DFT results

Crystal & Space group & Theory & Computed energy band gap [eV] \\
\hline
SrCu2SbF8 & P-1 & HSE06 & 0.00 \\